First-principles data

At the HSE06 ΔSCF on r²SCAN geometries level, H_i-Hf_Ga in monoclinic Ga2O3 (charge 0, on the Ga site with 6 O at 1.94 to 2.07 Å, atom: O with 2 Ga at 1.86 to 1.87 Å and 1 Hf at 2.05 Å, 2.1 Å from the defect) (remark: such values missed their lab check) shows an O 1s XPS chemical shift vs. the equivalent site in the defect-free crystal of 0.27 eV and an O 1s core-level shift with respect to the site-averaged pristine bulk value of 0.40 eV.
According to LAK ΔSCF on r²SCAN geometries, an O atom (of a hydroxyl; neighbours Zn at 1.94 Å (which has 4 O), Zn at 2.08 Å (4 O); H at 0.971 Å; 0.97 Å from the defect) at an O vacancy holding two H (charge +2; as one H on metal and a hydroxyl; the missing O was bonded to 4 In; nearest metals In at 2.2 Å, In at 2.2 Å, In at 2.5 Å, Zn at 3.0 Å and In at 3.1 Å) in amorphous In-Ga-Zn-O (In:Ga:Zn = 2:1:3) (remark: a learned potential made the glass; includes a lasting rearrangement of the glass; without the cell's charged background, about 0.2 eV higher per unit of positive charge) has an O 1s binding energy relative to the average for oxygen in the defect-free film of 1.34 eV.
According to HSE06 ΔSCF on r²SCAN+rVV10 geometries, an O atom (in CH4AlO; bonded to H and Al, and to Hf of the surface; accepting an H bond from O, donating an H bond to O) of the adsorbed product of the step O-AlMe2* + H2O → O-AlMe(OH)* + CH4 (earlier: AlMe3 monomer binds at O-H and loses Me as CH4) on a-HfO2 with OH coverage of 6.7 nm⁻² (θ = 0.84 nm⁻²) (remark: not checked against measurements; one small patch, and a learned potential made the glass; the product may have lower forms) has an O 1s BE shift from O with 2 bonded H neighbors in H2O vapor of -3.42 eV.
According to HSE06 ΔSCF on r²SCAN geometries, a vacancy of O next to interstitial H in HfSiO4 (space group I41/amd) (charge -3, atom: O with 1 Si at 1.58 Å and 1 Hf at 1.99 Å, 4.3 Å from the defect) (remark: such values missed their lab check) has an O 1s core-level shift relative to the perfect crystal of -1.63 eV.
At the HSE06 ΔSCF level, an O atom (bonded to 1 P at 1.65 Å and 1 Si at 1.66 Å with an angle of 147°; bonded to the added P; at the Si/SiO2 interface at the channel's lower face) at a Si dangling bond (backed by two Si and one O) with P in place of the Si (charge 0; 0.3 Å into the Si from the Si/SiO2 interface at the channel's lower face) in a stack of lanthanum-doped HfO2/SiO2 on (001) silicon (remark: atoms' shifts narrowly missed their lab check; one small model of the interface) shows an O 1s core-level shift (CLS) referenced to the mean binding energy within the a-SiO2 on the channel's upper side in the absence of the defect of -1.11 eV.
At the r²SCAN ΔSCF level, In_Sn-In_Sn in α-SnO (charge 0, atom: O with 3 Sn at 2.18 to 2.20 Å and 1 In at 2.30 Å, 2.3 Å from the defect) (remark: such values missed their lab check; less sure, as charge may have moved towards the hole) shows an O 1s core-level shift relative to the perfect crystal of -0.12 eV and a screening contribution to the O 1s binding-energy shift with respect to the pristine crystal of 0.00 eV.
At the r²SCAN ΔSCF level, an O atom (neighbours Ga at 1.84 Å (which has 5 O), In at 2.11 Å (6 O), In at 2.30 Å (6 O), In at 2.39 Å (5 O); 2.74 Å from the defect) at interstitial H (charge -1; as H on metal; nearest metals In at 1.8 Å, Ga at 1.9 Å, Ga at 2.7 Å, Ga at 3.2 Å and In at 3.2 Å) in amorphous In-Ga-Zn oxide (In:Ga:Zn = 2:1:1) (remark: not checked against measurements; a learned potential made the glass; the structure isn't a minimum in HSE06; usually not the lowest form at this charge; includes a lasting rearrangement of the glass; without the cell's charged background, about 0.2 eV higher per unit of positive charge) shows an O 1s binding energy relative to the average for oxygen in the defect-free film of -0.26 eV.
According to PBEsol ΔSCF on HSE06 geometries, an O atom (bonded to 2 Si at 1.64 Å with an angle of 123°; 2.6 Å from the defect's centre; 1.7 Å into the amorphous SiO2 from the interface at the C face (000-1) of 4H-SiC) at an O vacancy (charge 0; 4.3 Å into the amorphous SiO2 from the interface at the C face (000-1) of 4H-SiC) in a stack of SiO2 on the basal planes of 4H-SiC (remark: atoms' shifts narrowly missed their lab check; one small model of the interface) has an O 1s core-level shift relative to the same atom in the defect-free structure of 0.13 eV, an O 1s binding-energy shift excluding final-state screening, vs. the same atom with no defect of 0.23 eV and a final-state component of the O 1s CLS vs. the same atom in the defect-free cell of -0.10 eV.
At the HSE06 ΔSCF on r²SCAN geometries level, an O atom (neighbours Ga at 1.80 Å (which has 4 O), In at 2.07 Å (6 O), In at 2.20 Å (4 O); 2.87 Å from the defect) at an O vacancy with one H 2.6 Å away (charge -1; as H on metal; the missing O was bonded to 2 In and 1 Ga; the metals nearest to the vacant site are Ga at 1.6 Å, In at 1.9 Å, In at 2.0 Å, Ga at 3.6 Å and In at 3.7 Å) in amorphous indium-gallium oxide (1:1 In:Ga) (remark: not checked against measurements; a learned potential made the glass; metals trap two of the electrons, and in HSE06 such forms are almost never as stable as charge +1; without the cell's charged background, about 0.2 eV higher per unit of positive charge) shows an O 1s binding energy relative to the average for oxygen in the defect-free film of 0.14 eV.
At the PBEsol ΔSCF on HSE06 geometries level, an O atom (bonded to 3 Hf at 2.06 to 2.26 Å; 4.0 Å from the defect's centre; 3.0 Å into the amorphous HfO2 from the interface) at a Ge dangling bond (backed by three Ge) with added Cl (charge 0; 0.2 Å into the amorphous HfO2 from the interface) in a stack of Ge(001)–HfO2 interface (remark: atoms' shifts narrowly missed their lab check; one small model of the interface; includes a wider rearrangement of the stack) shows a ΔBE(O 1s) vs. the interior mean of defect-free amorphous HfO2 of -0.38 eV, an initial-state contribution to the O 1s core-level shift relative to the mean line position inside defect-free amorphous HfO2 of -0.12 eV and an O 1s final-state shift, referenced to the mean peak position in the interior of the pristine amorphous HfO2 of -0.26 eV.
According to HSE06 ΔSCF on r²SCAN+rVV10 geometries, an O atom (bonded to C; 4.7 Å above the adsorbate-free surface's top heavy atom) of intact adsorbed Mo(CO)6 on hydroxyl-terminated wurtzite ZnO(0001) with bridging OH at a surface density of 5.6 nm⁻² (θ = 0.92 nm⁻²) (remark: not checked against measurements; the slab has an unscreened polarization field; a bond of the surface opens) has a shift in O 1s binding energy from O bonded to C in gaseous hexacarbonylmolybdenum of -4.02 eV.
At the RPBE ΔSCF on r²SCAN+rVV10 geometries level, an O atom (bonded to C and Si, and to Cu of the surface; one of 2 alike) of intact adsorbed SiMe2(OMe)2 on clean Cu(111) surface (θ = 1.14 nm⁻²) (remark: not checked against measurements; the hole is probably overscreened in this small cell) shows a core-level O 1s binding-energy shift (relative to O bonded to C and Si in gaseous SiMe2(OMe)2, after adding the adsorbate-free surface's work function) of -0.20 eV.
At the PBEsol ΔSCF on r²SCAN geometries level, an O atom (bonded to 1 Si at 1.60 Å and 1 Ti at 1.82 Å with an angle of 155°; bonded to the added Ti; 3.8 Å into the amorphous SiO2 from the electrode's outer plane) at Ti on Si's site (2.6 Å into the amorphous SiO2 from the electrode's outer plane) in a stack of Ru(0001)/a-SiO2/Ru(0001) (+1.1 O/nm²) (remark: atoms' shifts narrowly missed their lab check; one small model of the interface) shows an O 1s core-level shift relative to the same atom in the defect-free structure of -1.30 eV, an O 1s binding-energy shift excluding final-state screening, vs. the same atom with no defect of -0.39 eV and a final-state component of the O 1s CLS vs. the same atom in the defect-free cell of -0.91 eV.
According to PBEsol ΔSCF on HSE06 geometries, an O atom (bonded to 2 Al at 1.80 to 1.87 Å and 1 Ga at 1.84 Å; 2.9 Å from the defect's centre; 0.7 Å into the amorphous Al2O3 from the interface at the Ga face (0001) of GaN) at an O vacancy with added 2 H (charge 0; 0.7 Å into the amorphous Al2O3 from the interface at the Ga face (0001) of GaN) in a stack of Al2O3 on GaN(0001) (remark: atoms' shifts narrowly missed their lab check; one small model of the interface; the glass has partly ordered) has a ΔBE(O 1s) vs. the interior mean of defect-free amorphous Al2O3 of -0.87 eV, an initial-state contribution to the O 1s core-level shift relative to the mean line position inside defect-free amorphous Al2O3 of -0.34 eV and an O 1s final-state shift, referenced to the mean peak position in the interior of the pristine amorphous Al2O3 of -0.53 eV.
At the PBEsol ΔSCF on r²SCAN geometries level, O_N-C_B in h-BN (at the measured lattice, charge 0, atom: O with 2 B at 1.39 Å, part of the defect) (remark: such values missed their lab check) shows an O 1s core-level binding energy shift relative to substitutional O on the N site in charge state +1 of -4.08 eV.
According to HSE06 ΔSCF on r²SCAN geometries, an O atom (of a hydroxyl; neighbours Ga at 1.94 Å (which has 5 O), In at 2.31 Å (6 O); H at 0.968 Å; 0.97 Å from the defect) at interstitial H (charge +1; as a hydroxyl; nearest metals Ga at 2.4 Å, Ga at 2.6 Å, In at 2.8 Å, In at 3.1 Å and Zn at 3.3 Å) in reduced-density amorphous InGaZnO4 (ρ = 5.24 g cm⁻³) (remark: a learned potential made the glass; includes a lasting rearrangement of the glass; without the cell's charged background, about 0.2 eV higher per unit of positive charge) has an O 1s binding energy relative to the average for oxygen in the defect-free film of 1.38 eV.